Computed values

formula & space group & case & method & result \\
\hline
MoV2O6 & P-31m & - & r2SCAN & density of states within about 0.2 eV of the Fermi energy 0.271 states/eV per atom; near-E_F spin polarization 100 %; highest spin moment of any atom 1.461 Bohr magnetons \\
TaGeW2Si2 & Amm2 & on the lattice of HfGeW2Si2 & r2SCAN & density of states within about 0.2 eV of the Fermi energy 0.518 states/eV per atom \\